Zn substituting for Al at the (112)[1-10] symmetric tilt grain boundary in θ-CuAl2, 1.21 solute atoms per nm² by PBEsol (remark: not checked against measurements; may include another fault beside the boundary; a lower structure may exist) -> E$_{seg}$ at the most stable site vs. the same site type in bulk CuAl$_{2}$ (negative if bound) -0.32 eV